Mn occupying Ti sites at the (113) twin plane in C54 TiSi2, solute density 1.4 per nm², axis labels chosen so that a < b < c; RPBE (remark: not checked against measurements); minimum E_seg with respect to an equivalent bulk TiSi2 site (negative if bound): -0.98 eV